{"compound": "TaNb3C2(0 1 0) surface", "space_group": "Pmn21", "system": "10.9 Å film", "method": "r2SCAN+SOC", "remark": "doubtful: it includes the strain energy of another functional's geometry", "surface energy σ [J/m2]": 3.35}
{"compound": "Pt4Ni3Sn", "space_group": "I4/mmm", "system": "(100) surface, 7.8 Å film", "method": "r²SCAN", "remark": "doubtful: the cell isn't fully relaxed", "work function Φ [eV]": 4.93}
{"compound": "TlPO3(0 0 1) surface", "space_group": "P21/c", "system": "6.0 Å film", "method": "N12", "remark": "doubtful: it includes the strain energy of another functional's geometry", "surface energy σ [J/m2]": 0.09}
{"compound": "ScSb", "space_group": "P63/mmc", "system": "(11-20) surface, 10.2 Å film", "method": "WC", "calculated bandgap energy [eV]": 0.00}
{"compound": "SnSe", "space_group": "I4/m", "system": "(110) surface, 12.1 Å film", "method": "r²SCAN", "surface energy σ [J/m2]": 0.10}
{"compound": "Zr2TiS3Se3", "space_group": "Cm", "system": "sheet, 2 layers", "method": "HSEsol", "calculated bandgap energy [eV]": 0.83}
{"compound": "1T-PdTe2", "system": "Cd at the Pd position, 16.7% Cd", "method": "rev-vdW-DF2", "density of electronic states g(E) within roughly 0.4 eV on either side of the Fermi level [states/eV per atom]": 0.509}
{"compound": "HgZn5Se3Te3", "space_group": "Cm", "system": "Bi at the Te position (site 2 of 3), 1 in 9", "method": "LDA", "remark": "doubtful: it includes the strain energy of another functional's geometry", "substitutional energy [eV]": 1.85}
{"compound": "Mg2Cd3SeTe4(11-20) surface", "space_group": "R3m", "system": "9.0 Å film", "method": "r²SCAN", "surface energy σ [J/m2]": 0.31}
{"compound": "HgGeSe(1 0 0) surface", "space_group": "P21/m", "system": "7.9 Å film", "method": "HSE", "calculated E_g (direct) [eV]": 1.122}
{"compound": "LiInSe2", "space_group": "I41/amd", "method": "GGA-PBEsol", "shear modulus (VRH average) [GPa]": 28.96, "Young's modulus (Voigt–Reuss–Hill average) [GPa]": 71.23, "elastic modulus C11 [GPa]": 100.9, "elastic modulus C12 [GPa]": 23.91, "elastic modulus C13 [GPa]": 21.20, "elastic modulus C33 [GPa]": 68.00}
{"compound": "TiVInC", "space_group": "P63mc", "system": "(11-20) surface, 4.6 Å film", "method": "GGA-PBEsol", "work function Φ [eV]": 3.87}